First-principles data

Er3Ag3Ga8 (Immm, #71) by r2SCAN -> occupation n_5d per Er atom 2.2, EF-referenced center of mass of the occupied Er 5d partial DOS -2.96 eV, occupation n_4d per Ag atom 9.7, EF-referenced center of mass of the occupied Ag 4d partial DOS -5.74 eV, occupation n_4s per Ga atom 1.0, EF-referenced center of mass of the occupied Ga 4s partial DOS -7.39 eV